First-principles data

Calculations on a MoVGe4(100) slab (P21/m, monoclinic) (d_slab = 12.6 Å) with PBE yield a density of states within about 0.2 eV of the Fermi level of 0.721 states/eV per atom. Calculations on In2Sc2YN5 (R-3m, rhombohedral) with PBEsol yield a formation energy of -1.13 eV per atom. Calculations on CsRbScTlCl6 (F-43m) with PBEsol (remark: doubtful: the cell and its end members may not have kept one structure) yield an energy of mixing from Cs2ScTlCl6 and Rb2ScTlCl6 in the Fm-3m structure of 0.081 meV/atom. Calculations on the neutral Te(i) defect in LaYSb2Te2 (P4mm, tetragonal) (24-site supercell, all Δμ = 0 relative to the elemental phases) with PET-OMAD-S (machine-learned potential) yield a formation energy of 3.10 eV. Calculations on Si substituting for As in In2AsP (P-4m2) (1 in 8) with PBE yield a substitution energy of 1.54 eV. With LDA, we obtain for a CdTe(110) slab (d_slab = 11.3 Å) a theoretical band gap of 1.26 eV. Experimentally, bulk CdTe (zinc blende, F-43m) has a band gap of 1.5 eV. With PBE, we obtain for a bct Sn(101) slab (I4/mmm, tetragonal) (d_slab = 11.0 Å) a surface energy of 0.31 J/m². Measurements on Sn (phase not stated) find a mean surface energy of 0.685 J/m² (at high temperature, zero creep). With PBEsol, we obtain for Sb3N5 (Cmcm, orthorhombic) (remark: doubtful) a formation energy of 0.49 eV per atom. Calculations on MgZnI4 (P2/m) with PBE+D3(BJ) yield a volume of 32.4 Å³ per atom. With PBE+D3(BJ), we obtain for a freestanding sheet of GaTe (R3m, rhombohedral) (thickness of 4 layers) (remark: doubtful) an ionization energy of 4.64 eV. In the lab, GaTe (C2/m) shows an ionisation energy of 4.95 eV. With optB88-vdW, we obtain for a Pd6GeSi2(10-10) slab (P-62m, hexagonal) (d_slab = 5.7 Å) a work function of 4.80 eV. With AM05, we obtain for a B2 AuLu(110) slab (d_slab = 20.0 Å) a density of states within about 0.2 eV of the Fermi level of 0.574 states/eV per atom. With r2SCAN, we obtain for K3NaTe2O6 (P-3) a formation energy of -1.66 eV per atom. Calculations on a freestanding sheet of CdGeCl6 (R3, rhombohedral) (layer count 1) with HSE06@PBE yield a theoretical smallest direct gap of 3.894 eV. Calculations on the Ga(Si) defect (site 6 of 9) in ordered Ge0.25Si0.75 (Cm, monoclinic) (1/18 substitution) with GFN1-xTB (tight binding) yield a theoretical gap between filled and empty levels of 0.000 eV. Calculations on a NbAsP(100) slab (C2/m, monoclinic) (d_slab = 12.1 Å) with MACE-MPA-0 (machine-learned potential) yield a surface energy of 1.41 J/m².